DFT results

| Formula | Space group | System | Method | Remark | Result |
|---|---|---|---|---|---|
| Rb3ReH6 | Fm-3m | - | BLYP | - | average DOS within approximately ±0.2 eV of the Fermi level 0.687 states/eV per atom; DOS spin polarization near EF -100 %; largest atomic spin magnetic moment 1.812 μ_B |
| Li2MoS4 | I-42m | - | optPBE-vdW | - | electron effective mass m* 0.87 m_0 |
| Ge₂SeTe | - | two-dimensional crystal, +3% uniaxial strain along the shortest lattice vector | GLLB-SC | - | electron effective mass m* 0.11 m_0 |
| tetragonal GaCo₄Sc₅ | P4/mmm, #123 | +1.6% [100] uniaxial strain | PBEsol+DMFT | - | maximum long-time d-shell magnetic moment in the paramagnetic phase 0.248 μ_B; largest instantaneous d-electron local moment 1.431 μ_B; mass enhancement factor 1.444 |
| tetragonal AlNi₂Cr | P4₂/mmc, #131 | - | SevenNet-0 (machine-learned potential) | - | volume per atom 12.1 Å^3/atom |
| tetragonal NaK₂SbO₄ | I4̄, #82 | - | DFT (LDA) | doubtful: it includes the strain energy of another functional's geometry | ΔHf -1.80 eV atom⁻¹ |
| cubic TiK₂PoO₆ | Fm3̄m, #225 | - | DFT-r2SCAN | - | calculated smallest valence-to-conduction band gap at the same k-point 0.365 eV |
| tetragonal CoOs₃V₄ | P4/mmm, #123 | - | SevenNet-0 (machine-learned potential) | - | bulk modulus B 267 GPa |
| rhombohedral Hf₂Ti₃Mo₂N₇ | R3m, #160 | - | DFT-r2SCAN | - | ΔHf -1.41 eV atom⁻¹ |
| K3NbO2SeS | Cmc21 | - | DFT-PBEsol | - | ΔHf -1.73 eV atom⁻¹ |
| tetragonal Zn₃Li₄ | I4/mmm, #139 | - | SCAN | - | average DOS within approximately ±0.2 eV of the Fermi level 0.329 states/eV per atom |
| monoclinic In₂Au₂S₃Te | C2, #5 | - | SG4 | - | wavenumber of the lowest-lying optical phonon at the Brillouin zone centre (negative if imaginary) 40.38 cm-1 |
| CdHg2Zn2Se5 | R3m | R3m order with 12% unlike pairs | DFT-r2SCAN | - | ΔHf -0.55 eV atom⁻¹ |
| WRu2Co | Pmm2 | on the lattice of NbRu2Co | optB88-vdW | - | average DOS within approximately ±0.2 eV of the Fermi level 0.876 states/eV per atom |
| tetragonal MoWTa₆ | I4/mmm, #139 | biaxially strained by -0.5% in the (110) plane | DFT-PBEsol | - | volume per atom 17.0 Å^3/atom |
| trigonal GaPtCr | P3m1, #156 | - | DFT-PBEsol | doubtful | calculated bandgap 0.00 eV |
| orthorhombic NiCo₂Fe₅ | Cmm2, #35 | +2% [100] uniaxial strain | DFT (LDA) | - | calculated bandgap 0.00 eV |
| Sn3Ge2Si7 | Cm | +2.4% uniaxial strain along [001] | DFT-r2SCAN | - | a 13.41 Å; cell parameter along the b axis 4.014 Å; lattice parameter c 11.84 Å; mass per unit volume 4.035 g/cc; average nearest-neighbor distance 2.439 Å; shortest bond length from Sn to its first coordination sphere 2.550 Å |
| hexagonal MoTaS₄ | P6̄m2, #187 | - | rSCAN | - | average DOS within approximately ±0.2 eV of the Fermi level 0.400 states/eV per atom |
| tetragonal Hf₂GaRbO₆ | P4/mmm, #123 | - | DFT-PBEsol | without LO-TO splitting | highest-frequency Γ mode without LO–TO splitting 758 cm-1 |
| monoclinic Al₃Ga₂AsSb₄ | Cm, #8 | +2% [010] uniaxial strain | HLE17 | - | electron effective mass m* 0.06 m_0 |
| cubic YCaNa₃Te₄ | P4̄3m, #215 | - | DFT-PBEsol | - | calculated bandgap 2.20 eV |
| trigonal Ta₂Hf₂S₅Se₃ | P3m1, #156 | - | r²SCAN+D3(BJ) | - | a 3.542 Å; lattice parameter c 24.03 Å; mass per unit volume 7.097 g/cc; average nearest-neighbor distance 2.531 Å; shortest bond length from S to its first coordination sphere 2.490 Å; longest S bond length in the first coordination shell 2.505 Å |
| monoclinic SnInAg | C2/m, #12 | - | TM | - | calculated bandgap 0.00 eV |